Computed values

Compound & Symmetry & Case & Functional & Result & experiment \\
\hline
HgCu₂GeSe₂S₂ & C2 & interstitial H (Hᵢ) & the study of a defect (r²SCAN, against HSE06's band edges) & energy of formation of the defect with the Fermi energy at the gap centre, in the growth limit that favours it 1.31 eV & - \\
SnCdCu₂TeSe₃ & Cm & - & HSE & calculated smallest direct gap 0.60 eV; calculated band gap with SOC 0.50 eV & - \\
ilmenite-type SnMgO₃ & R-3 & - & HSE06 with spin-orbit coupling where it matters, over all directions & average electron effective mass 0.33 mₑ & - \\
Ga₃IrMg₂(10-10) slab & P6₃/mmc & - & r²SCAN & surface energy per unit area 0.83 J/m² & - \\
IrZn & P-6m2 & - & r²SCAN & formation energy per atom -0.22 eV atom⁻¹ & - \\
Mg8Mn3O11 & R-3m & - & HSE & calculated energy band gap 4.12 eV & - \\
La₃₁Ca & Pm-3m & - & r²SCAN & ρ_calc 5.86 g/cm^3; cohesive energy (E_coh) 3.87 eV atom⁻¹; total DOS at the Fermi energy 1.25 per eV per atom & - \\
Ba2GeSb4S10 & P42/mbc & - & r²SCAN+rVV10 & ρ_calc 4.36 g/cm^3; formation energy with respect to competing phases -5 meV atom⁻¹; cohesive energy (E_coh) 3.88 eV atom⁻¹ & Ba2GeSb4S10 (tetragonal): density = 4.395 g/cm³ (calculated from X-ray cell) \\